DFT results

An O atom (bonded to 2 In and 1 Ga; 3.65 Å from the defect) at an O vacancy (charge 0; the missing O was bonded to 1 In and 3 Zn; nearest metals Zn at 1.8 Å, In at 1.9 Å, Zn at 2.3 Å and Zn at 2.7 Å) in amorphous InGaZnO4 with a low mass density of 5.24 g cm⁻³ was studied in r²SCAN (remark: not checked against measurements; a learned potential made the glass; with the core hole its sign may differ), where its initial-state ΔBE(O 1s) vs. the O mean in the defect-free film equals -0.63 eV and its O 1s binding energy shift without final-state effects, relative to the same atom in the absence of the defect equals -0.29 eV.
Within RPBE, the asymmetric 35.4° grain boundary (1 -4 1)/(-11 -4 5) (Σ27) in CsCl-type OsAl (remark: not checked against measurements) is found to have an interfacial energy of the grain boundary of 1.51 J m⁻².
Within r²SCAN, an O atom (bonded to 2 Ga and 1 Zn; 2.91 Å from the defect) at an O vacancy holding two H (charge +2; as one H on metal and a hydroxyl; the missing O was bonded to 3 Ga; nearest metals Ga at 1.8 Å, Ga at 2.4 Å, Ga at 2.8 Å, Ga at 2.9 Å and Ga at 3.1 Å) in amorphous In-Ga-Zn oxide (In:Ga:Zn = 1:4:1) (remark: such values missed their lab check; a learned potential made the glass; the sign means little, as η is near 1) is found to have a ¹⁷O C_Q of 3.86 MHz and a η_Q of 0.90.
thermal ALD of CoSi2 on Si-terminated CoSi2(111) from Co(acac)2, then Si2Cl6, then H2 (doses: 10 Pa for 2 s then 100 Pa for 10 s then 100 Pa for 10 s, with 5 s purges, acac: acetylacetonate) was studied in a mean-field microkinetic model on RPBE//rev-vdW-DF2 (worse than guessing on published processes) (remark: this model missed its lab check; growth from the precursor alone may be false; the model has no sink for the precursor's carbon, so any that stays limits growth; saturation is unsure, as dense layers rebuild the surface; no growth of CoSi2; that may be false, as this functional puts deposition too far uphill), where its net growth per cycle of cobalt at a deposition temperature of 400 °C equals 0.00 atoms/nm² and its net growth per cycle of silicon at a deposition temperature of 400 °C equals 0.00 atoms/nm².
Within rev-vdW-DF2, the reaction C2H5* → CH3* + CH2* on Ni(111) (remark: not checked against measurements) is found to have a reaction energy for separately adsorbed reactants and products of 0.04 eV.
Within rev-vdW-DF2, the band of the rock of CH3 bonded to Si (mixed with the antisymmetric Si-C stretch of CH3 bonded to Si; the 3rd highest in wavenumber of 3 such; 3 modes per cell) at the reacting site after the step O-H* + SiMe3(OEt) → O-SiMe3* + EtOH on a-SiO2 terminated by OH at an areal density of 4.1 nm⁻² (supercell cross-section 1.5 nm²) (remark: not checked against measurements; one small patch, and a learned potential made the glass; the product may have lower forms) is found to have an I_IR per cell (E ⊥ surface) of 0.4 km/mol.
WOCl4 adsorbed on a full inhibitor layer of butanethiol (bound by BuSH → C4H9* + S* + ½ H2; 2.7 per nm²) on clean W(110) surface (simulation cell cross-section 1.48 nm²) was studied in transition-state theory on rev-vdW-DF2//r2SCAN+rVV10 (remark: not checked against measurements; each molecule is taken to wait as the bound ion; the adsorbed precursor is ionized, so this holds only at about one per cell; with estimated vibrations), where its Arrhenius activation energy of molecular desorption at 400 °C equals 1.22 eV, its 250 °C rate constant for desorption as the intact molecule, as log10(k/s⁻¹) equals 4.9, its 400 °C rate constant for desorption as the intact molecule, as log10(k/s⁻¹) equals 7.6 and its 550 °C rate constant for desorption as the intact molecule, as log10(k/s⁻¹) equals 9.2.
gaseous GeH(OMe)2 (name: hydridodimethoxogermanium) was studied in ωB97M-V//ωB97X-D3(BJ), where its contribution of germanium 4p atomic orbitals to the molecular orbital that loses an electron on vertical ionization equals 38 %, its contribution of oxygen 2p atomic orbitals to the molecular orbital that loses an electron on vertical ionization equals 27 %, its contribution of germanium 4s atomic orbitals to the molecular orbital that loses an electron on vertical ionization equals 18 %, its contribution of hydrogen 1s atomic orbitals to the molecular orbital that loses an electron on vertical ionization equals 12 %, its hole-orbital weight outside the occupied free-atom shells (vertical ionization) equals 4 % and its rms radius of the orbital vacated by ionization without geometry relaxation equals 1.8 Å.
Ge (germanium) [Fd-3m, no. 227] (pure shear stress on the (111) plane in the [-1-12] direction) was studied in r²SCAN, where its Ge–Ge distance for the most elongated Ge–Ge neighbor pair under 17.5% shear strain equals 2.511 Å and its Ge–Ge distance for the most elongated Ge–Ge neighbor pair under 21% shear strain equals 2.538 Å.
The C(Al)–N(O) complex in α-alumina (charge 0, C1 symmetry, local vibrational mode: the highest of 3, shared by the defect's C and N) was studied in RPBE at r2SCAN's lattice (remark: its lab check passed, but had no case like this), where its harm. freq. equals 1492 cm⁻¹.
the gas-phase ion-pair formation e⁻ + HiPr-fmd → CH3CHNHCHNCH(CH3)2⁺ + CH3⁻ + e⁻ (parent molecule: N,N'-diisopropylformamidine) was studied in PBE0-D3(BJ)//ωB97X-D3(BJ) (remark: not checked against measurements), where its minimum energy thermochemically required for the reaction at 0 K equals 9.21 eV.
Within r2SCAN+rVV10, atomic fluorine on the bare Ru(10-10) surface (adsorbate surface density 1.09 × 10¹⁸ m⁻²) (remark: this method missed its lab check) is found to have a binding energy to the surface (negative if bound) of -4.45 eV and an adsorption energy E_ads, with ½ E(F2) as the adsorbate reference of -3.59 eV.
Within LAK, La3Ni3Zn [Cmcm, no. 63] (r2SCAN-optimized geometry with lattice parameters a < b < c) is found to have a product of bulk resistivity and electron mean free path for current along a, with constant mean free path of 14.9 ×10⁻¹⁶ Ω m², a product of bulk resistivity and electron mean free path for current along b, with constant mean free path of 28.4 ×10⁻¹⁶ Ω m², a ρλ along the c axis at constant λ of 23.8 ×10⁻¹⁶ Ω m² and a ρ·λ (constant-MFP model, with ρ taken as 3/Tr σ) of 20.8 ×10⁻¹⁶ Ω m².
Within ωB97M-V//ωB97X-D3(BJ), TaF(NH2)⁻(g) → TaF⁻(g) + NH2(g) (remark: not checked against measurements; a ground state's spin is unsure) is found to have a dissociation energy at 0 K of 4.64 eV.
Sr2Pt2Cd [Immm, no. 71] (r2SCAN-optimized geometry with lattice parameters a < b < c) was studied in r2SCAN with spin–orbit coupling, where its areal ballistic conductance for transport normal to the (111) plane equals 0.487 ×10¹⁵ S/m².
Within r2SCAN+rVV10, a full inhibitor layer of butylamine (bound by BuNH2 → C4H10N* + ½ H2) on bare TiN(100) (1.78 nm² cell, 5.6 molecules per nm²) is found to have a largest pinhole diameter after desorption of the least strongly bound molecule of 2.0 Å, an A_vdW/A_surface, with A_vdW the area covered by the molecules' van der Waals spheres of 1, a largest opening diameter of 0.0 Å and a mean h_top of the molecules, measured from the surface of 7.4 Å.